At the DFT (r2SCAN) level, the (100) surface of FeB-type HfSi (Pnma) (3.4 Å film) shows a DOS near E_F (about ±0.2 eV) of 0.798 states/eV per atom.